CeNiC2 in Amm2, #38 by r2SCAN (remark: the magnetic order is undecided) => net spin moment 0.00 Bohr magnetons per atom
ε-FeSi in P213, (110) surface by r2SCAN => surface energy per unit area 2.10 J m-2
Sr2FeN2 in P-1, #2 by r2SCAN (remark: the magnetic order is undecided) => net spin moment 0.08 Bohr magnetons per atom
CuAl3P2Se2 in P-4m2, #115 by AMSET (on r2SCAN's bands) => electron drift mobility in the PV cell 201.5 cm²/Vs, μh in the photovoltaic cell 28.0 cm²/Vs
FeB4 in Pnnm by r2SCAN+DMFT at 600 K with a fixed double counting => magnetic-ion PDOS normalized to the total DOS at the poorer DMFT gap edge (0 when the gap is absent or determined by a wide band) 0.00 %
Nb2C in Pnma, (201) surface by r2SCAN => work function 3.84 eV
Co3Ni2 in R-3m, #166 by r2SCAN => ΔHf 0.01 eV per atom
B2 CaO by r2SCAN => ΔHf -2.74 eV per atom [experimental value: CaO (cubic, Fm-3m): formation enthalpy -635.1 kJ/mol (298 K)]
Ba2CdS3 in Pnma, #62 by r2SCAN+rVV10 => ΔHf -1.94 eV per atom
perovskite YRuO3 by r2SCAN => cell volume per atom 11.4 Å^3/atom
La4Ge3 in I-43d by r2SCAN+rVV10 => cell volume per atom 29.2 Å^3/atom
Sb4As2Se3 in C2/m, #12 by optB86b-vdW => net spin moment 0.00 Bohr magnetons per atom
corundum-type In2O3 in R-3c, #167, (11-20) face by r2SCAN => surface energy per unit area 1.52 J m-2
Mn2Ga3 in P4/m by r2SCAN => theoretical density 7.33 g/cm^3, decomposition energy (negative if stable) 29 meV atom⁻¹, cohesive energy per atom 3.17 eV per atom, N(EF) 0.30 per eV per atom
Ga4GeO7 in Pmn21, #31 by r2SCAN => ΔHf -1.82 eV per atom
KLiCdO2 in C2/m by AFQMC on the volume (with the RPA's size correction) => bulk modulus K calculated with AFQMC 48.2 GPa, AFQMC equilibrium volume 14.54 Å^3/atom, auxiliary-field quantum Monte Carlo correction to the volume -0.5 %
LiCrVO4 in Imma by r2SCAN+U => theoretical density 4.10 g/cm^3, decomposition energy (negative if stable) 23 meV atom⁻¹
ZrTi5N6 in C2/m, compare: mixture by RPBE => RPBE equilibrium volume 10.23 Å^3/atom, RPBE enthalpy of formation ΔHf at 0 K -1.495 eV per atom
Nb2Co in I4/mcm by r2SCAN => net spin moment 0.00 Bohr magnetons per atom
double perovskite NaLa2RuO6 by HSE06 => HSE06 band gap reduction on ferromagnetic spin alignment 0.27 eV, HSE06 band gap in the ferromagnetic state 2.46 eV
Fe2Ni3 in C2/m, #12 by r2SCAN => first-step sulfur uptake by weight of starting material 11.1 %
NaCo4B4 in P42/n, #86 by r2SCAN => maximum atomic magnetic moment μ_max 0.60 Bohr magnetons, magnetisation μ0M 0.00 T, magnitude of the spin polarization at the Fermi level 0.00 %, energy by which FM order is favored over the best competing order -10 meV per magnetic atom
NiRh4Si2 in R-3m, #166, (01-12) face by r2SCAN => surface energy per unit area 2.11 J m-2
zircon-type PrCrO4 by HSE06 (remark: 4f levels left out) => theoretical band gap 2.27 eV
PbTi2O6 in C2/m, #12, (10-1) face by r2SCAN => ionization potential 7.28 eV
Ti4CrGe3 in P-31m, #162, double counting: fixed, bands: r2scan, kelvin: 600 by r2SCAN+DMFT at 600 K with a fixed double counting, paramagnetic => Eg (DMFT, paramagnetic) 0.0 eV, m*/m_DFT from DMFT 1.24, Sommerfeld parameter γ per f.u. in dynamical mean-field theory (DMFT) 13.7 mJ/(mol K²), long-time local moment from DMFT 0.23 Bohr magnetons, instantaneous on-site magnetic moment m_inst (DMFT) 1.877 Bohr magnetons
BaMo3O10 in P21/c, #14 by HSE06 => theoretical smallest direct gap 3.81 eV, bandgap calculated with spin–orbit coupling (SOC) 3.76 eV
Zr2NbC3 in Immm by r2SCAN => G 192 GPa, E 461 GPa
CePdPtGe2 in P4/nmm, #129 by r2SCAN => theoretical density 10.20 g/cm^3, decomposition energy (negative if stable) -17 meV atom⁻¹, cohesive energy per atom 5.25 eV per atom, N(EF) 0.52 per eV per atom
SrAg3Si in P4/nmm by r2SCAN => G 21 GPa, E 57 GPa
Al5Si in Cmmm, #65, (110) face by r2SCAN => surface energy per unit area 0.95 J m-2
Co3ZnGa2 in P6/mmm, #191 by r2SCAN => K0 132 GPa